[r²SCAN+rVV10] As₂Ba₂Se₅ (Cc, No. 9): normalized first moment of the occupied Se 4p projected density of states about EF = -2.89 eV